Compound & Symmetry & Theory & Result \\
\hline
Ta12MoO33 & C2 & r2SCAN meta-GGA & convex hull distance ΔE_hull 0.0 meV atom⁻¹; energy of cohesion 7.25 eV per atom; ρ 7.31 g/cm^3; DFT+SOC formation energy -3.011 eV per atom \\
K2Pd(SO4)2 & P-1 & r2SCAN meta-GGA & electron density-of-states effective mass 12 m0; NC (300 K) 1.1e+21 cm⁻³; ΔE to next CB 3.85 eV; hole eff. mass 8.8 m0; hole DOS effective mass 13 m0; NV (300 K) 1.1e+21 cm⁻³ \\